Calculated properties

r2SCAN meta-GGA gives Mg₂Pt₉Cu (space group P4/mmm) a Cu quadrupolar coupling constant CQ (absolute value) of 0.833 MHz and a highest Cu NQR frequency of 0.416 MHz.
r2SCAN meta-GGA gives Sr₃LaAl₃TaO₁₂ (space group Amm2) a Ta quadrupolar coupling constant CQ (absolute value) of 342 MHz and a highest Ta NQR frequency of 69.7 MHz.
r²SCAN+U gives Sr2CoSbO6 (space group P21/c) a Co quadrupolar coupling constant CQ (absolute value) of 140 MHz, a highest Co NQR frequency of 29.9 MHz, an EFG tensor eigenvalue Vzz for Sb of 7.81 ×10²¹ V/m², a Sb-site field-gradient asymmetry parameter of 0.06, a Sb quadrupolar coupling constant CQ (absolute value) of 103 MHz and a highest Sb NQR frequency of 30.7 MHz.
r2SCAN meta-GGA gives NbVGa2 (space group P4/mmm) a V quadrupolar coupling constant CQ (absolute value) of 3.74 MHz, a highest V NQR frequency of 0.802 MHz, an EFG tensor eigenvalue Vzz for Ga of -8.09 ×10²¹ V/m², a Ga-site field-gradient asymmetry parameter of 0.28, a Ga quadrupolar coupling constant CQ (absolute value) of 33.4 MHz and a highest Ga NQR frequency of 16.9 MHz.
r2SCAN meta-GGA gives Na₄BiInO₆ (space group C2) an In quadrupolar coupling constant CQ (absolute value) of 76.3 MHz and a highest In NQR frequency of 12.7 MHz.
r2SCAN meta-GGA predicts that InAl₂CrSe₆ (space group C2/c) has an Al quadrupolar coupling constant CQ (absolute value) of 3.55 MHz, a highest Al NQR frequency of 0.952 MHz, an EFG tensor eigenvalue Vzz for Cr of -0.62 ×10²¹ V/m², a Cr-site field-gradient asymmetry parameter of 0.20, a Cr quadrupolar coupling constant CQ (absolute value) of 2.24 MHz and a highest Cr NQR frequency of 1.13 MHz.
r²SCAN+U predicts that NaNi2(SeO4)2(OH)·H2O (space group Cm) has a Ni quadrupolar coupling constant CQ (absolute value) of 22.4 MHz and a highest Ni NQR frequency of 12.1 MHz.
r2SCAN meta-GGA gives Nb₃AuGa (space group P2₁3) a Ga quadrupolar coupling constant CQ (absolute value) of 15.7 MHz and a highest Ga NQR frequency of 7.85 MHz.
r2SCAN meta-GGA predicts that SrCaZnGa (space group Amm2) has a Ca quadrupolar coupling constant CQ (absolute value) of 1.22 MHz, a highest Ca NQR frequency of 0.261 MHz, an EFG tensor eigenvalue Vzz for Zn of 7.12 ×10²¹ V/m², a Zn-site field-gradient asymmetry parameter of 0.64, a Zn quadrupolar coupling constant CQ (absolute value) of 21.0 MHz and a highest Zn NQR frequency of 5.89 MHz.
r2SCAN meta-GGA predicts that BaPdIn (space group C2/m) has a Pd quadrupolar coupling constant CQ (absolute value) of 188 MHz, a highest Pd NQR frequency of 56.1 MHz, an EFG tensor eigenvalue Vzz for In of 8.77 ×10²¹ V/m², an In-site field-gradient asymmetry parameter of 0.54, an In quadrupolar coupling constant CQ (absolute value) of 164 MHz and a highest In NQR frequency of 26.6 MHz.
r2SCAN meta-GGA gives ScCuGe2 (space group Cmcm) a Cu quadrupolar coupling constant CQ (absolute value) of 8.79 MHz and a highest Cu NQR frequency of 4.55 MHz.
r2SCAN meta-GGA gives Ni₂BiAs (space group Pbcm) an As quadrupolar coupling constant CQ (absolute value) of 19.1 MHz and a highest As NQR frequency of 10.5 MHz.
r²SCAN+U+rVV10 predicts that Mn(NH3)2F2 (space group C2/m) has a N quadrupolar coupling constant CQ (absolute value) of 3.01 MHz, a highest N NQR frequency of 2.37 MHz, an EFG tensor eigenvalue Vzz for F of -3.25 ×10²¹ V/m² and a F-site field-gradient asymmetry parameter of 0.82.
r2SCAN meta-GGA predicts that CeBiPuO₂ (space group I4mm) has an O quadrupolar coupling constant CQ (absolute value) of 0.312 MHz and a highest O NQR frequency of 0.094 MHz.
r2SCAN meta-GGA predicts that Sc4MgCu2Au (space group R-3m) has a Cu quadrupolar coupling constant CQ (absolute value) of 8.09 MHz and a highest Cu NQR frequency of 4.04 MHz.
r2SCAN meta-GGA gives Ti2Cu4GaAl (space group P4/mmm) a Ga quadrupolar coupling constant CQ (absolute value) of 1.27 MHz, a highest Ga NQR frequency of 0.633 MHz, an EFG tensor eigenvalue Vzz for Al of -0.08 ×10²¹ V/m², an Al-site field-gradient asymmetry parameter of 0.00, an Al quadrupolar coupling constant CQ (absolute value) of 0.271 MHz and a highest Al NQR frequency of 0.081 MHz.